Calculated properties

compound & symmetry & case & theory & on-site force constant (stiffest axis, with all other atoms held) [eV/Å²] & on-site force constant (middle axis, with all other atoms held) [eV/Å²] & on-site force constant (softest axis, with all other atoms held) [eV/Å²] \\
\hline
HfO2 & Pca21 & interstitial O next to interstitial O, charge +2, at a 3-fold site of O, C1 symmetry, atom: the O with the 3rd shortest nearest-neighbour distance of the defect's 3, with 1 O and 3 Hf as neighbours & r²SCAN & 28.9 & 19.9 & 7.30 \\